{"compound": "La6As2SbBi3", "space_group": "P-1, No. 2", "system": "P_Bi (site 2 of 2), 1-in-9 replacement", "method": "PBEsol", "substitution energy E_sub [eV]": -0.62}
{"compound": "Y2Pd4GaSn3", "space_group": "C222, No. 21", "system": "Cu_Pd (site 2 of 3), 1-in-12 replacement", "method": "r2SCAN", "substitution energy E_sub [eV]": 0.84}
{"compound": "In2ZrSe3", "space_group": "P2_1/m, No. 11", "system": "As_Se (3-fold site), 1-in-12 replacement", "method": "optB88-vdW", "substitution energy E_sub [eV]": 1.35}
{"compound": "ZrPt5As", "space_group": "P4/mmm", "system": "Sn substituting for As, 1 in 4", "method": "HSE06", "substitution energy E_sub [eV]": -0.21}
{"compound": "Mn2Sb2O7 (manganese pyroantimonate)", "space_group": "Fd-3m, No. 227", "system": "F_O (4-fold site), 1-in-28 replacement", "method": "r2SCAN+rVV10", "remark": "not the ground state; doubtful: it includes the strain energy of another functional's geometry", "substitution energy E_sub [eV]": -0.95}
{"compound": "TaGe2 (tantalum digermanide)", "space_group": "P3_212, No. 153", "system": "Bi_Ge, 1-in-18 replacement", "method": "optB86b-vdW", "remark": "doubtful: it includes the strain energy of another functional's geometry", "substitution energy E_sub [eV]": 2.07}
{"compound": "Zr4C3O", "space_group": "Cmmm, No. 65", "system": "P_O, 1-in-4 replacement", "method": "r2SCAN", "substitution energy E_sub [eV]": 4.27}
{"compound": "Ti2Pd3", "space_group": "C2/m, No. 12", "system": "Al_Pd (next to 7 Pd and 5 Ti), 1-in-18 replacement", "method": "PBEsol", "substitution energy E_sub [eV]": 0.06}
{"compound": "Cu2Al3", "space_group": "P-3m1", "system": "Fe substituting for Cu, 1 in 12", "method": "r2SCAN", "remark": "doubtful", "substitution energy E_sub [eV]": -0.85}
{"compound": "Mg3HgSe4", "space_group": "Pmn2_1, No. 31", "system": "Zn_Hg, 1-in-4 replacement", "method": "r2SCAN+D3(BJ)-ATM", "substitution energy E_sub [eV]": -1.12}
{"compound": "InS (indium(II) sulfide)", "space_group": "Pnnm, No. 58", "system": "Si_S, 1-in-16 replacement", "method": "PBEsol", "substitution energy E_sub [eV]": 2.85}
{"compound": "Al4PAs3", "space_group": "I-42m, No. 121", "system": "Sb_P, 1-in-5 replacement", "method": "r2SCAN+rVV10", "substitution energy E_sub [eV]": 1.25}
{"compound": "Fe2Si3", "space_group": "P-3m1, No. 164", "system": "Al_Fe, 1-in-18 replacement", "method": "r2SCAN+rVV10", "substitution energy E_sub [eV]": 0.72}
{"compound": "Ti3Sn", "space_group": "Pm-3m", "system": "Be substituting for Sn, 1 in 8", "method": "r2SCAN", "substitution energy E_sub [eV]": 1.44}
{"compound": "Rb2NaHgF6", "space_group": "Fm-3m, No. 225", "system": "Cd_Hg, 1-in-4 replacement", "method": "r2SCAN+SOC", "remark": "doubtful: it includes the strain energy of another functional's geometry", "substitution energy E_sub [eV]": -2.33}
{"compound": "W3MoSe6Te2", "space_group": "Cm, No. 8", "system": "I_Te, 1-in-4 replacement", "method": "r2SCAN+rVV10", "substitution energy E_sub [eV]": 0.95}